DFT results

Q: What does r2SCAN give for Sr2CaZn3Sn4 in #115?
A: The σ_abs/V for a small spherical nanoparticle in water at λ = 400–700 nm is 14 μm²/μm³ and the σ_abs/V for a small spherical nanoparticle in water at λ = 700–1350 nm is 5.8 μm²/μm³.

Q: What does r2SCAN give for Sr2Pt4Ga3Sb in #115?
A: The σ_abs/V for a small spherical nanoparticle in water at λ = 400–700 nm is 26 μm²/μm³ and the σ_abs/V for a small spherical nanoparticle in water at λ = 700–1350 nm is 4.7 μm²/μm³.

Task: estimate the r2SCAN result for YHfGe4 in #38.
Answer: σ_abs/V for a small spherical nanoparticle in water at λ = 400–700 nm 13 μm²/μm³ and σ_abs/V for a small spherical nanoparticle in water at λ = 700–1350 nm 4.1 μm²/μm³

Task: estimate the r2SCAN result for Pd3Ga in #63.
Answer: σ_abs/V for a small spherical nanoparticle in water at λ = 400–700 nm 20 μm²/μm³ and σ_abs/V for a small spherical nanoparticle in water at λ = 700–1350 nm 4.8 μm²/μm³

Q: What does r2SCAN give for Mg2In7 in #162?
A: The σ_abs/V for a small spherical nanoparticle in water at λ = 400–700 nm is 4.0 μm²/μm³ and the σ_abs/V for a small spherical nanoparticle in water at λ = 700–1350 nm is 1.2 μm²/μm³.

Task: estimate the r2SCAN result for ScPdPtAg in #47.
Answer: σ_abs/V for a small spherical nanoparticle in water at λ = 400–700 nm 10 μm²/μm³ and σ_abs/V for a small spherical nanoparticle in water at λ = 700–1350 nm 2.5 μm²/μm³

Task: estimate the r2SCAN result for Ag2Au2Sn in #127.
Answer: σ_abs/V for a small spherical nanoparticle in water at λ = 400–700 nm 19 μm²/μm³ and σ_abs/V for a small spherical nanoparticle in water at λ = 700–1350 nm 1.9 μm²/μm³

Q: What does r2SCAN give for ScZr2Ni4Ge4 in #71?
A: The σ_abs/V for a small spherical nanoparticle in water at λ = 400–700 nm is 13 μm²/μm³ and the σ_abs/V for a small spherical nanoparticle in water at λ = 700–1350 nm is 4.1 μm²/μm³.